DFT results

zircon-type HfSiO4, Ti_Hf–V_O pair, charge -1, spin 1/2, about Cs symmetry, nucleus: O with 1 Si at 1.62 Å, 1 Hf at 2.09 Å and 1 Ti at 2.24 Å, 2.24 Å from the atom with the most spin, mean of 2 alike | HSE06 | ¹⁷O A-tensor eigenvalue of smallest magnitude 0.24 MHz | principal component of A(¹⁷O) with the second-largest magnitude 1.90 MHz | ¹⁷O principal hyperfine coupling constant (largest in magnitude) 2.86 MHz | core spin-polarisation contribution to A_iso(¹⁷O) -0.49 MHz
α-Al2O3, Ga_Al–Mg_Al pair, charge +1, spin 1, about C1 symmetry, nucleus: O with 3 Al at 1.86 to 2.04 Å, 6.17 Å from the atom with the most spin | HSE06 | ¹⁷O A-tensor eigenvalue of smallest magnitude 29.8 MHz | principal component of A(¹⁷O) with the second-largest magnitude 30.0 MHz | ¹⁷O principal hyperfine coupling constant (largest in magnitude) -127 MHz | core spin-polarisation contribution to A_iso(¹⁷O) 44.1 MHz
rutile GeO2 (P42/mnm, No. 136), As_Ge–As_Ge pair, charge +1, spin 1/2, about C2v symmetry, nucleus: O with 2 As at 1.81 to 2.01 Å and 1 Ge at 1.95 Å, 2.01 Å from the atom with the most spin, mean of 2 alike | HSE06 (remark: this charge is never the stable one) | ¹⁷O A-tensor eigenvalue of smallest magnitude -106 MHz | principal component of A(¹⁷O) with the second-largest magnitude -107 MHz | ¹⁷O principal hyperfine coupling constant (largest in magnitude) -151 MHz | core spin-polarisation contribution to A_iso(¹⁷O) 9.95 MHz
monoclinic HfO2, W_Hf–V_O pair, charge -1, spin 3/2, on the O site with 3 Hf at a mean 2.08 Å, about C1 symmetry, nucleus: O with 3 Hf at 2.08 to 2.14 Å, 2.82 Å from the atom with the most spin | HSE06 | ¹⁷O A-tensor eigenvalue of smallest magnitude -4.71 MHz | principal component of A(¹⁷O) with the second-largest magnitude -4.72 MHz | ¹⁷O principal hyperfine coupling constant (largest in magnitude) -7.72 MHz | core spin-polarisation contribution to A_iso(¹⁷O) 0.54 MHz